{"formula": "HfWN2", "sg": "P-6m2", "xc": "DFT-PBE", "lattice parameter a [Å]": 2.947, "c lattice constant [Å]": 5.898, "density [g cm⁻³]": 14.61, "avg. NN distance r_NN [Å]": 2.211, "shortest interatomic distance [Å]": 2.168}
{"formula": "BN", "sg": "P-6m2", "case": "2D sheet, 4 layers", "xc": "DFT (LDA)", "remark": "doubtful", "ionization potential (IP) [eV]": 6.22}
{"formula": "(100) SrI2 surface", "sg": "Pnma", "case": "6.3 Å film", "xc": "DFT-PBE", "theoretical band gap [eV]": 4.00}
{"formula": "HfTi5N6", "sg": "P-1", "case": "carbon incorporated on the nitrogen sublattice (next to 2 Hf and 4 Ti), 1 in 12", "xc": "DFT (LDA)", "remark": "doubtful: it includes the strain energy of another functional's geometry", "ΔE_sub [eV]": 2.71}
{"formula": "(11-20) ordered Mg0.75Zn0.25O surface", "sg": "R-3m", "case": "6.0 Å film", "xc": "DFT-HSE06", "electron affinity (EA) [eV]": 2.87}
{"formula": "heazlewoodite (Ni3S2)", "case": "under -3% of biaxial strain in the (0001) plane", "xc": "PW91", "electronic DOS in a window of about ±0.4 eV centered on the Fermi energy [states/eV per atom]": 0.495}
{"formula": "wurtzite AlN", "sg": "P63mc", "case": "(10-10) surface, 8.1 Å film", "xc": "DFT-PBEsol", "electron affinity (EA) [eV]": 3.13, "measured": "AlN (P63mc): electron affinity = 1.9 eV"}
{"formula": "CaMgCo4S8", "sg": "F-43m", "xc": "SCAN", "E_f [eV atom⁻¹]": -0.86}
{"formula": "HgSO4", "sg": "Pmn21", "case": "(100) surface, 16.4 Å film", "xc": "DFT-PBEsol", "theoretical minimum direct band gap [eV]": 1.918}
{"formula": "(110) CrCo2Al surface", "sg": "Fm-3m", "case": "6.0 Å film", "xc": "PET-OMat-S (machine-learned potential)", "surface energy per unit area [J/m2]": 2.31}
{"formula": "PbSi5Ge6", "sg": "Cm", "xc": "DFT-HSE06", "theoretical band gap [eV]": 0.49}
{"formula": "NbAlN2", "sg": "P-3m1", "xc": "DFT-r2SCAN", "electronic DOS in a window of about ±0.2 eV centered on the Fermi energy [states/eV per atom]": 0.265}
{"formula": "ordered Al0.5In0.5P0.5Sb0.5", "sg": "Pmm2", "case": "neutral aluminum vacancy, 32-atom cell", "xc": "DFT-PBEsol", "remark": "doubtful: the moment doesn't fit the electron count, so bands are partly filled on this k-mesh", "cell spin magnetic moment [μB]": 0.597, "largest local spin magnetic moment μ_spin [μB]": 0.051}
{"formula": "Hf2ZrCN2", "sg": "Imm2", "case": "neutral nitrogen vacancy (site 2 of 2), 30-atom cell, from the pure elements", "xc": "DFT-PBE", "E_f [eV]": 3.27}
{"formula": "ordered Cd0.5Mg0.5O", "sg": "P3m1", "case": "copper incorporated on the magnesium sublattice, 1 in 9", "xc": "DFT-PBE", "lattice parameter a [Å]": 3.445, "c lattice constant [Å]": 5.661, "⟨d_NN⟩ (dopant site, 4-fold coordination) [Å]": 2.064, "change in average atomic volume [%]": 0.010}
{"formula": "Si2CGe", "sg": "Pmn21", "xc": "DFT (LDA)", "electronic DOS in a window of about ±0.2 eV centered on the Fermi energy [states/eV per atom]": 0.132}
{"formula": "BaPbAlTaO6", "sg": "F-43m", "xc": "DFT-r2SCAN", "direction-averaged hole mass m_h (harmonic mean) [m₀]": 0.868, "Voigt–Reuss–Hill shear modulus [GPa]": 103.3, "Hill-averaged Young's modulus [GPa]": 261.2, "largest normal-mode wavenumber at the simulation cell's Brillouin-zone center [1/cm]": 806.0, "energy of mixing ΔE_mix (reference states: Ba2AlTaO6 and Pb2AlTaO6, both in space group Fm-3m) [meV/atom]": 1.632, "VRH Poisson's ratio": 0.264}
{"formula": "MgCdZn4O6", "sg": "P1", "xc": "DFT-PBE", "lattice parameter a [Å]": 3.338, "cell length b [Å]": 5.361, "c lattice constant [Å]": 8.908}
{"formula": "ordered Cd0.2Zn0.8Te0.6Se0.4", "sg": "Cm", "xc": "Stillinger-Weber (force field)", "atomic volume [Å³ per atom]": 26.9}
{"formula": "(110) chalcopyrite AgAlSe2 surface", "sg": "I-42d", "case": "4.3 Å film", "xc": "DFT-PBEsol", "ionization potential (IP) [eV]": 6.18}
{"formula": "Ti3AlO6", "sg": "R3", "xc": "DFT-PBEsol", "E_f [eV atom⁻¹]": -2.99}
{"formula": "Sn3GeS4Se4", "sg": "P3m1", "xc": "PBE+D3(BJ)", "CBM effective mass [m₀]": 0.46}
{"formula": "BiSb5Te6", "sg": "P3m1", "case": "tin incorporated on the antimony sublattice (site 3 of 5), 1 in 15", "xc": "PBE+D3(BJ)", "lattice parameter a [Å]": 4.307, "c lattice constant [Å]": 23.43, "⟨d_NN⟩ (dopant site, 6-fold coordination) [Å]": 3.108, "change in average atomic volume [%]": -0.113}
{"formula": "1T-SnSe2", "case": "2D sheet, 3 layers", "xc": "HSEsol", "electron affinity (EA) [eV]": 5.24, "measured": "SnSe2 (P-3m1): electron affinity = 5.18 eV (n-type)"}